crystal; functional; remark; Em of the S–vacancy complex on Ir sites, ∥ [1-10] [eV]; Em of the S–vacancy complex on Ir sites, ∥ [11-4] [eV]; Em of the S interstitial/interstitialcy along [1-10] [eV]; Em of the S interstitial/interstitialcy along [11-4] [eV]
diffusion of S along the Σ9 (221)[1-10] symmetric tilt grain boundary of fcc Ir; DFT-PBEsol; the same calculation in r2SCAN missed its lab check; 2.03; 2.13; 0.81; 3.70